NbWSi₂C₄ (P3m1) by DFT (PBEsol) → formation energy per atom 0.13 eV/atom
ZnIn₄Sb₄S (R3m) by hybrid DFT (HSE06) → formation energy per atom -0.27 eV/atom
B2GaAl2N5 (I-4m2) by PET-OMAD-S+D3(BJ) (machine-learned potential) → formation energy per atom -1.03 eV/atom
TiPtPdZn (I4̄m2) by DFT (r2SCAN) → formation energy per atom -0.79 eV/atom
Be₂Zn₃S₃Te₂ (R3m) by hybrid DFT (HSE06) → formation energy per atom -0.73 eV/atom
HfZrCN (Pmm2) by DFT (PBEsol) → formation energy per atom -1.33 eV/atom
Cd3ZnSTe3 (R3m) by r2SCAN+D4+SOC (remark: doubtful: it includes the strain energy of another functional's geometry) → formation energy per atom -0.58 eV/atom
Ti4Pt4PbSi3 (I-42m) by OFR2 (remark: doubtful: it includes the strain energy of another functional's geometry) → formation energy per atom -0.88 eV/atom
Zn₃CuO₄ (Pm3̄m) by RPA@r2SCAN → formation energy per atom -1.35 eV/atom
TiNb (Fd3̄m) by RPA@r2SCAN → formation energy per atom 0.05 eV/atom
ordered Cd₀.₅Hg₀.₅O (P6₃/mmc) by hybrid DFT (HSE06) → formation energy per atom -0.70 eV/atom
LaNi₂P₂ (I4/mmm) by DFT (PBEsol) → formation energy per atom -1.08 eV/atom